We ran HSE06 on tetragonal Ni6CoSi7 (space group No. 123) and found that its ΔHf is -0.3 eV per atom.
When orthorhombic GeAs2S2Te2 (space group No. 25) is calculated with r2SCAN, the ΔHf is 0.1 eV per atom.